compound  symmetry  case  functional  remark  result
ordered In0.4Al0.6As  Imm2  -  DFT (PBEsol)  -  hole conductivity effective mass (directional harmonic mean) 0.147 m_e
Y4CaCdSe8  F-43m  -  DFT-LDA  -  hole conductivity effective mass (directional harmonic mean) 0.469 m_e
Al5 As1 P2 Sb2  P1  -  DFT (PBE)  -  hole conductivity effective mass (directional harmonic mean) 0.290 m_e; enthalpy of mixing ΔH_mix from the C2 end members Al5As3Sb2 and Al5P3Sb2 0.798 meV per atom
PbSn4SeTe4  I4mm  -  DFT (PBE)  doubtful: the gap is so narrow that the bands may be inverted  hole conductivity effective mass (directional harmonic mean) 0.102 m_e
Hf1 O6 Sn1 Sr2  I4/m  -  rSCAN  doubtful  hole conductivity effective mass (directional harmonic mean) 1.964 m_e
Mo2 S1 Se1 Te6 W2  Pm  -  DFT-LDA  -  hole conductivity effective mass (directional harmonic mean) 2.292 m_e
m-gallium(II) telluride  -  2D form, 1L  r2SCAN+D3(BJ)  -  hole conductivity effective mass (directional harmonic mean) 0.345 m_e
Hf1 S1 Se1  P21/m  2D form, 2-layer slab  PBE+D3(BJ)  -  hole conductivity effective mass (directional harmonic mean) 0.210 m_e